crystal	symmetry	system	functional	remark	result	experimental value
Ga4TeSe2S	R3m	-1.5% uniaxial strain along [11-20]	PET-MAD-S 1.6+D3(BJ) (machine-learned potential)	-	cell volume per atom 25 Å^3/atom	-
TiSe2	Pa-3	at 2 GPa	GFN1-xTB (tight binding)	-	density of states N(E) averaged over approximately E<sub>F</sub> ± 0.4 eV 1.971 states/eV per atom; ΔH relative to the 1T polytype -98.95 meV/atom	-
VAsO<sub>5</sub>	P2<sub>1</sub>/c, #14	-	PBE+U	-	highest spin moment of any atom 0.000 Bohr magnetons	-
IrPtGeSi	Pm	-	DFT (PBE)	-	unit cell dimension a 5.569 Å; b-axis length 3.637 Å; c lattice constant 6.173 Å; ρ 12.96 g cm⁻³; nearest-neighbor distance averaged over all atoms 2.455 Å; angle between the a and c axes of the conventional cell 90.25 degrees	-
CaV<sub>2</sub>O<sub>6</sub> (calcium vanadium oxide)	C2/m, #12	-	SCAN	-	computed E<sub>g</sub> (direct) 3.084 eV	-
Ba<sub>2</sub>TiRuO<sub>6</sub> (barium titanium ruthenium oxide)	C2/m, #12	-	revTPSS	-	magnetic moment 0.2 μB per atom	-
CrPtTe<sub>4</sub> (chromium platinum telluride)	P2/m, #10	at 2 GPa	DFT-LDA	-	density of states N(E) averaged over approximately E<sub>F</sub> ± 0.2 eV 0.390 states/eV per atom; spin polarisation near the Fermi level 17.89 %; highest spin moment of any atom 2.703 Bohr magnetons	-
Y-Au-Tl compound YAu<sub>2</sub>Tl	Fm-3m, #225	at 1.5 GPa	r2SCAN meta-GGA	without LO-TO splitting	highest optical phonon frequency at Γ 129 cm⁻¹	-
Hf5S3Se7	P3m1	-	rev-vdW-DF2	-	ΔE<sub>f</sub> -1.5 eV/atom	-
6H-SiC	P6<sub>3</sub>mc, #186	-2.4% biaxial strain in the (11-20) plane	r2SCAN+D4	-	electron effective mass m* 0.42 m_0	unstrained SiC (6H, P63mc): electron mass = 0.61 m_e
Ge<sub>9</sub>C	Cm, #8	+3% biaxial strain in the (010) plane	DFT-LDA	-	density of states N(E) averaged over approximately E<sub>F</sub> ± 0.2 eV 0.077 states/eV per atom	-
In<sub>2</sub>AlP<sub>2</sub>As	Cm, #8	+2% uniaxial strain along [010]	DFT (PBEsol)	-	strain energy 2.710 meV/atom; applied uniaxial stress (σ > 0 for tension) 1.781 GPa	-